First-principles data

| formula | space group | case | functional | remark | result |
|---|---|---|---|---|---|
| HZO | Pc, no. 7 | W substituting for Hf neighboring La substituting for Hf, polar orthorhombic phase, alternating Hf/Zr (001) layers, charge state +1 | r²SCAN | such values missed their lab check | O 1s E_B(defective) − E_B(pristine) in the initial-state picture for an atom 1.0 Å from the defect centre 1.59 eV; O 1s E_B(defective) − E_B(pristine) in the initial-state picture for an atom 2.2 Å from the defect centre -0.03 eV; O 1s BE shift vs. the defect-free crystal in the initial-state approximation (single atom 2.5 Å from the defect centre, 3rd highest in value of 3 environments at this distance) -0.17 eV; O 1s BE(defective) − BE(pristine), initial state only, single atom, 2nd highest value of 3 kinds of site at 2.5 Å from the defect centre 0.85 eV; oxygen 1s initial-state core-level shift (CLS) in binding energy with respect to the pristine crystal, for the one atom with the highest value among 3 inequivalent types 2.5 Å from the center of the defect 0.91 eV; O 1s E_B(defective) − E_B(pristine) in the initial-state picture for an atom 2.6 Å from the defect centre 0.30 eV |
| beta-gallium(III) oxide | C2/m, no. 12 | H interstitial neighboring In substituting for Ga, q = +1, 6-fold coordinated Ga site, host Ga–O bond lengths 1.94–2.07 Å | r²SCAN | such values missed their lab check | O 1s E_B(defective) − E_B(pristine) in the initial-state picture for an atom 0.9 Å from the defect centre 2.02 eV; O 1s E_B(defective) − E_B(pristine) in the initial-state picture for an atom 2.3 Å from the defect centre 0.35 eV; O 1s E_B(defective) − E_B(pristine) in the initial-state picture for an atom 2.4 Å from the defect centre 0.56 eV; O 1s E_B(defective) − E_B(pristine) in the initial-state picture for an atom 2.7 Å from the defect centre 0.28 eV; initial-state O 1s core-level binding-energy shift relative to the perfect crystal, averaged over 2 atoms 2.8 Å from the defect center 0.39 eV; O 1s E_B(defective) − E_B(pristine) in the initial-state picture for an atom 2.9 Å from the defect centre 0.30 eV |